DFT results

crystal & system & theory & remark & shortest distance from the molecule's Ru to the surface's W [Å] & shortest distance from the molecule's N to the surface's W [Å] & shortest distance from the molecule's C to the surface's W [Å] & elongation of the molecule's most stretched Ru-C bond on adsorption [%] & net Bader charge of the adsorbed molecule [e] \\
\hline
clean tungsten (110) surface & (ethylcyclopentadienyl)(pyrrolyl)ruthenium adsorbed, simulation cell cross-section 1.13 nm² & r²SCAN+rVV10 & crowded by its periodic images; the adsorbed molecule has a nearly broken bond & 2.59 & 2.07 & 2.31 & 101 & -1.49 \\